DFT results

tetragonal AgNa2O2Rb (space group I4/mmm, #139) by r2SCANh → calculated VBM–CBM gap 2.9 eV
monoclinic GaO4Ta (space group C2/m, #12) by B1WC → calculated minimum direct band gap 5.880 eV